Calculated properties

Compound	Space group	Case	Functional	Remark	Result
Br-transfer step from adsorbed WOBr to the W(110) surface, WOBr* → WO* + Br*	-	-	RPBE//rev-vdW-DF2	this method puts whole depositions too far uphill	reaction energy (each species adsorbed separately) 0.55 eV
V_O–2H complex near the a-SiO2/a-InGaZnO4 interface in model 2	-	at a depth of 5.7 Å in amorphous SiO2 from interface 2	r2SCAN	one site in one model; the passivant doesn't stay bonded at the defect; binding against interstitial H probably comes from the glass's unlike sites, not an attraction; includes a wider rearrangement of the stack; an unsure charge correction; not checked against measurements	binding energy (positive if bound) relative to 2 separate atoms of interstitial H 5.0 Å into the amorphous SiO2 (Fermi level at mid-gap of amorphous InGaZnO4) 1.14 eV
CH3F adsorbed on the Rh(111) surface	-	-	rev-vdW-DF2	this method missed its lab check on binding energies	harmonic free energy of adsorption at 10 Pa (200 °C) 0.76 eV; harmonic free energy of adsorption at 10 Pa (300 °C) 0.95 eV; harmonic free energy of adsorption at 10 Pa (400 °C) 1.14 eV
HCl-modified H:Si0.5Ge0.5(100)-(2×1) (1.6 added HCl/nm², originally one H per dimer atom)	-	recoil ejection of SiH2 from the surface, kick along the outward normal to the group SiH2 as a whole, which has 1 Si-Si and 1 Si-Ge bonds to the surface and whose Si lies 1.87 Å below the highest atom, 1.22 nm² cell at 0 K	r2SCAN+rVV10 on r2SCAN geometries	not checked against measurements	frozen-atom removal energy (to take neutral SiH2 far away with every atom frozen) 5.11 eV
bare Ru(0001)	-	Al atom (in C2H6Al; bonded to 2 C, and to 3 Ru of the surface) of the adsorbed product of the step AlMe3 → AlMe2* + Me*, coverage 0.99 per nm²	r2SCAN ΔSCF on r2SCAN+rVV10 geometries	not checked against measurements; the product may have lower forms	core-level Al 2p3/2 binding-energy shift (relative to Al bonded to 3 C in gaseous AlMe3, after adding the adsorbate-free surface's work function) -1.82 eV; initial-state part of the Al 2p3/2 shift (relative to Al bonded to 3 C in gaseous AlMe3, after adding the adsorbate-free surface's work function) 1.45 eV; final-state (screening) part of the Al 2p3/2 shift (relative to Al bonded to 3 C in gaseous AlMe3, after adding the adsorbate-free surface's work function) -3.27 eV
diamond-cubic Ge	Fd-3m	C migration by the interstitial mechanism, path: the lowest for long-range travel, charge 0	HSE06	the same calculation in r2SCAN missed its lab check	lowest principal value of the saddle's elastic dipole less the ground state's orientation average (positive if it expands the crystal) -3.5 eV; middle principal value of the saddle's elastic dipole less the ground state's orientation average (positive if it expands the crystal) -1.1 eV; highest principal value of the saddle's elastic dipole less the ground state's orientation average (positive if it expands the crystal) 9.3 eV
F-terminated β-Ga2O3(010) (11.6 F/nm²)	-	ligand transfer F* + SiCl4 → Cl* + SiFCl3, which hands Cl to a top Ga atom (originally bonded to 3 F and 2 O), in-plane supercell area: 1.37 nm2	HSE06-D3(BJ)//r2SCAN+rVV10	not checked against measurements; the surface is metastable, as it has a lower form	adsorption energy before reaction (negative if bound) -0.72 eV; reaction energy (from the separated reactants to the adsorbed products, before desorption) -0.84 eV
an isolated pair of neutral B and Pt atoms	-	lowest electronic state found, spin-unrestricted	scalar-relativistic PBE0	unlike r2SCAN's	net number of unpaired spins (0.2 Å apart) 1; net number of unpaired spins (0.25 Å apart) 1
pair of neutral S and Tc atoms in vacuum	-	lowest-energy state found, separate α and β spatial orbitals	scalar-relativistic Hartree-Fock	unlike r2SCAN's	net number of unpaired spins (0.7 Å apart) 3; net number of unpaired spins (1.2 Å apart) 3; net number of unpaired spins (1.3 Å apart) 5; net number of unpaired spins (1.4 Å apart) 5; net number of unpaired spins (1.5 Å apart) 5
HfCp2Me2 adsorbed on amorphous Si3N4 with 4.3 NH2 and 4.3 NH per nm²	-	molecular adsorbate, areal density 0.86 nm⁻²	r2SCAN+rVV10	one small patch, and a learned potential made the glass; the surface is metastable, as it has a lower form	net Bader charge on the adsorbate 0.00 e; vacuum level shift on adsorption 0.29 eV
decomposition of chemisorbed or physisorbed CH3OH to surface-bound CH3O and H on Al/Sc-terminated Al3Sc(111)	-	-	r2SCAN+rVV10//rev-vdW-DF2	not checked against measurements	reaction energy (each species adsorbed separately) -1.37 eV
Co(tmeda)Cl2 adsorbed on Al/Co-terminated CoAl(110)	-	tmeda: tetramethylethylenediamine	rev-vdW-DF2	some starts fell apart, so it may be short-lived	shortest bond from adsorbate Co to surface Al 2.49 Å; shortest bond from adsorbate Co to surface Co 2.69 Å; shortest bond from adsorbate Cl to surface Co 2.28 Å; shortest bond from adsorbate Cl to surface Al 2.66 Å; Co-N bond length within the adsorbate 2.21 Å; longest C-N bond length within the adsorbate 1.49 Å
Ti2AlC	P6_3/mmc	Va_{Ti}^{×}, reconstructed by a single Al jump (Al site → Ti site), energy of the removed Ti taken from its elemental phase	r2SCAN+rVV10 on rescaled r2SCAN geometries	not checked against measurements	defect formation energy 4.66 eV
α-Al2O3(0001), hydroxylated, 15.3 bridging OH groups/nm²	-	reaction O-H* + W(NtBu)2(NMe2)2 → O-W(NtBu)2(NMe2)* + HNMe2 (first ligand exchange), 1.37 nm² simulation cell	ωB97M-V//r2SCAN+rVV10	r2SCAN+rVV10 missed its lab check on barriers; a lower path may exist	activation barrier (from the adsorbed state) 0.91 eV; transition-state energy (relative to the separated reactants) -0.17 eV
gas-phase dissociative electron attachment e⁻ + Ru(allyl)(CO) → Ru(CO)⁻ + allyl	-	-	PBE0-D3(BJ)//ωB97X-D3(BJ)	not checked against measurements	thermochemical threshold energy at 0 K 1.78 eV
gaseous Co(O)H2⁺	-	triplet, rearranged, cation of: dihydridooxocobalt	ωB97X-D3(BJ)	-	Hirshfeld charge on the Co atom 0.70 e; Hirshfeld charge on the O atom -0.17 e; Hirshfeld charge on each H atom 0.24 e; Hirshfeld spin population on the Co atom 1.99; Hirshfeld spin population on the O atom 0.01; Hirshfeld spin population on each H atom 0.00